a-InGaZnO₄ (cooling rate 270 K/ps), O atom (bonded to 3 In and 1 Zn at 2.07 to 2.24 Å), defect-free, quenched sample 6 by HSE06 on r2SCAN geometries (remark: such values missed their lab check; a learned potential made the glass) => electric quadrupole coupling constant C_Q of the O-17 nucleus -3.36 MHz
one Sb atom filling a single Co vacancy 0.9 Å beneath the Co/Si-terminated (100) facet of CoSi, Sb relaxes off the site by RPBE on rescaled rev-vdW-DF2 geometries (remark: the same calculation in rev-vdW-DF2 missed its lab check on pure metals; the clean slab may be magnetic) => E_sub (Sb from SbH₃(g) − 3/2 H₂(g), Co to FM bulk Co) -0.75 eV
pseudomorphic Zr on W(100) by r2SCAN+rVV10 => ε_∥ relative to fcc (100) at the same atomic volume (+ tensile, − compressive) -1.3 %
clean TiN(100), reaction [C2H6N]* + Ru(chd)(CO)3 → [C2H6N]Ru(chd)(CO)2* + CO (Ru(chd)(CO)3 = tricarbonyl(1,3-cyclohexadiene)ruthenium) at a full inhibitor layer of bis(dimethylamino)dimethylsilane (bound by SiMe2(NMe2)2 → SiC4H12N* + C2H6N*; 1.1 per nm²), 1.78 nm² cell, gas at 10 Pa by transition-state theory on rev-vdW-DF2//r2SCAN+rVV10 (remark: not checked against measurements; a spectator ligand has slipped on or left its metal; from a constrained structure, not a true saddle; its electronic state is in doubt; the true top may be higher; with estimated vibrations) => Arrhenius activation energy at 250 °C, relative to the adsorbed state 2.13 eV, log10 k_fwd (k_fwd in s⁻¹, adsorbed reactant) at 250 °C -7.5, log10 of the reverse rate constant in s⁻¹ at 250 °C 3.3, log10 of the fraction of impinging molecules that react at 250 °C -23.0
coincidence interface of Cu(111) with β-Si3N4(0001), matched at 9:1 surface cells, rotated by 0°, Si3N4 strained by -0.3% and -0.3% by RPBE (remark: not checked against measurements; an idealized interface) => work of separation for cleavage within the Cu, with its interfacial layer left attached 1.88 J/m2
ScAuGe (P63mc), r2SCAN structure by r2SCAN (remark: its Fermi surface is small, so slight doping could change this greatly) => a-axis ρ₀λ figure of merit in the constant-mean-free-path approximation 146 ×10⁻¹⁶ Ω m², ρλ along the c axis at constant λ 159 ×10⁻¹⁶ Ω m², ρ×λ figure of merit (constant mean free path, from the isotropic average of the conductivity tensor) 150 ×10⁻¹⁶ Ω m²
amorphous Ga₂O₃, Ga atom (bonded to 5 O; 2.61 Å from the defect) at interstitial H (charge +1; as a hydroxyl; nearest metals Ga at 2.4 Å, Ga at 2.5 Å, Ga at 2.6 Å, Ga at 2.7 Å and Ga at 3.2 Å) by r2SCAN (remark: not checked against measurements; a learned potential made the glass; without the cell's charged background, about 0.2 eV higher per unit of positive charge; with the core hole its sign may differ) => initial-state Ga 1s core-level binding energy shift relative to the Ga average in the defect-free film -0.38 eV, Ga 1s BE shift (initial state only, same atom, defective minus pristine) 0.17 eV
Mo(110), with half a layer of O in threefold hollows (2×1), S atom (in C6H13S; bonded to C, and to 3 Mo of the surface) of reacted HexSH (split into C6H13S (on Mo) and H (on Mo)), coverage 0.89 per nm² by PBEsol ΔSCF on r2SCAN+rVV10 geometries (remark: its lab check passed, but had no case like this; other products may be lower) => S 2p3/2 core-electron binding energy (CEBE) from E_F on a scale anchored to one measured line 162.41 eV
O vacancy with 2 added F atoms near the amorphous Al₂O₃/bixbyite In₂O₃(001) interface, 0.0 Å into the bixbyite In2O3 from interface 1 by r2SCAN (remark: one site in one model; shallow levels aren't counted) => equilibrium charge state at any Fermi energy within the band gap of bixbyite-phase In₂O₃ 0.00 e
β-N₄Si₃ (P6₃/m), antimony atom occupying a silicon lattice site (SbSi), net spin 1 μB at charge 0 and 0 μB at charge -1, in a metastable form at charge -1 by DD-r2SCAN (remark: one charge is never the lowest (negative U); such values missed their lab check) => vertical PL energy, conduction band electron captured by the defect at q = 0 1.45 eV, E_abs for electron photoemission to the conduction band from q = -1 (vertical) 3.80 eV, photon energy of vertical emission on hole capture at charge -1, if radiative 3.15 eV, vertical photoionisation energy for hole release from charge state 0 5.51 eV
Sr-doped polar orthorhombic ZrO₂ (Pca2₁) with Sr on 3.12% of cation sites and charge-compensating vacancies on 1.56% of O sites, (111) film at -2% biaxial strain, one quasi-random Zr31SrO63 cell, uniform polarization reversal with oxygen crossing the cation planes, through Pbcm by r2SCAN+rVV10 (remark: not checked against measurements) => polarization switching barrier 114.0 meV per formula unit, energy difference between the reversed and initial states at fixed dopant positions -1.5 meV per formula unit, ferroelectric polarization P_s along c, half of the total reversal 2P_s 62.3 μC cm⁻², out-of-plane spontaneous polarization 37.1 μC cm⁻²
gaseous Cu(O2CH)2, name: bis(formato)copper by ωB97M-V without VV10//ωB97X-D3(BJ) => molecular dipole moment 0.00 D
gaseous WO2Br, name: bromodioxotungsten by ωB97M-V//ωB97X-D3(BJ) => contribution of tungsten 5d atomic orbitals to the molecular orbital that loses an electron on vertical ionization 57 %, contribution of tungsten 6s atomic orbitals to the molecular orbital that loses an electron on vertical ionization 26 %, contribution of oxygen 2p atomic orbitals to the molecular orbital that loses an electron on vertical ionization 11 %, √⟨r²⟩ of the orbital emptied upon vertical ionization 1.4 angstrom
Pca2₁ Hf₀.₅Zr₀.₅O₂ with 3.12% Ta on cation sites and 1.56% N on anion sites, stress-free, one quasi-random Zr16Hf15TaO63N cell, lowest unconstrained path found for polarization reversal in 32 formula units by HSE06 on r2SCAN+rVV10 geometries (remark: not checked against measurements) => polarization switching barrier 66.5 meV per formula unit
ligand-loss step Al(CH₃CH(CH₂)CH₃)3I(ad) → Al(CH₃CH(CH₂)CH₃)2I(ad) + CH₃CH(CH₂)CH₃(ad) on the Al/Sc-terminated Al₃Sc(111) slab by RPBE//rev-vdW-DF2 (remark: this method puts whole depositions too far uphill; an adsorbate has partly split) => ΔE_r (each adsorbed species calculated separately) -0.32 eV
gas-phase reaction Al(C2H5)Br2 → AlBr2 + C2H5 by CCSD(T)//PBE0-D3(BJ) (remark: not checked against measurements) => Δ_rH(298 K) 322.2 kJ/mol
clean Si(100)-p(2×2) with buckled dimers, surface Si atom (bonded to 3 Si, and to Si of the adsorbate; 0.3 Å below the adsorbate-free surface's top heavy atom) beside reacted SiCl4 (split into Cl3Si (on Si) and Cl (on Si)), coverage 0.85 per nm² by HSE06 ΔSCF on r2SCAN+rVV10 geometries (remark: its lab check passed, but had no case like this; other products may be lower) => Si 2p3/2 core ionization energy (relative to the vacuum level of the surface with no adsorbate, calibrated using one experimental peak) 104.56 eV, Si 2p3/2 BE shift from the substrate signal 0.27 eV
reaction Al(CH3CH(CH2)CH3)2(CH3)* → Al(CH3CH(CH2)CH3)(CH3)* + CH3CH(CH2)CH3* on Al-terminated Al3Ti(110) by r2SCAN+rVV10//rev-vdW-DF2 (remark: the same calculation in rev-vdW-DF2 missed its lab check) => forward barrier E_a,fwd, referenced to the adsorbed reactant 0.29 eV, E_TS − E(gas-phase reactant) -0.82 eV
neutral Pd atom interacting with a neutral I atom in vacuum, lowest electronic state found, head-on collision, by centre-of-mass energy by scalar-relativistic LDA (remark: not checked against measurements) => r_min(E = 1000 eV) 0.719 angstrom, r_min(E = 3000 eV) 0.520 angstrom
amorphous Al₂O₃ with 7.2 OH per 100 Å² of surface, reaction O-H* + MoO2Cl2 → O-MoO2Cl* + HCl at a full inhibitor layer of benzotriazole (bound by benzotriazole + OH* → C6H4N3* + H2O; 3.6 per nm²), 1.11 nm² cell by r2SCAN+rVV10 (remark: one patch of a glass that a learned potential made; the slab has a lower form) => Bader net atomic charge of the reacting O at the saddle point -1.41 e, Bader net atomic charge of the reacting H at the saddle point 0.46 e, Bader net atomic charge of the reacting Mo at the saddle point 2.56 e, Bader net atomic charge of the reacting Cl at the saddle point -0.57 e
CH₂NH(a) → CH₂N(a) + H(a) on the Si-terminated (111) face of TiSi₂, Strukturbericht C54 by harmonic transition-state theory on r2SCAN+rVV10//rev-vdW-DF2 (remark: the same calculation in rev-vdW-DF2 missed its lab check on barriers) => log10(k_1/s⁻¹), forward step, T = 200 °C 0.4, log10(k_1/s⁻¹), forward step, T = 300 °C 2.6, log10(k_1/s⁻¹), forward step, T = 400 °C 4.2, log10 of the reverse rate coefficient in s⁻¹ per surface site at 300 °C, for unit coverages of the reacting species 5.0, log10 of the reaction probability per gas-surface collision at 300 °C 0.0
(Ga,Sc):Hf₀.₅Zr₀.₅O₂, tetragonal P42/nmc, 6.25% Ga plus 6.25% Sc cation-site substitution with compensating vacancies on 3.12% of O sites, stress-free, one quasi-random Hf14Zr14Ga2Sc2O62 cell by r2SCAN+rVV10 => mean atomic charge of Ga from Bader analysis 1.98 e, mean atomic charge of Hf from Bader analysis 2.73 e, mean atomic charge of Zr from Bader analysis 2.69 e, mean atomic charge of Sc from Bader analysis 2.13 e, mean atomic charge of O from Bader analysis -1.36 e
H-covered Si(001)-2×1, with its top layer of Ge, reaction H* + H* → H2(g) (recombinative desorption) at the two atoms of one dimer (Ge-H and Ge-H), 2.36 nm² cell by HSE06-D3(BJ)//r2SCAN+rVV10 (remark: not checked against measurements) => energy of reaction to the separated products 1.53 eV, energy change of reaction up to the adsorbed products 1.43 eV, energy cost of desorbing the gaseous product from the surface 0.10 eV
gaseous SiHFCl, name: chlorofluorosilyl radical by ωB97M-V//ωB97X-D3(BJ) => ionization energy (adiabatic) 7.92 eV, EA (adiabatic) 2.16 eV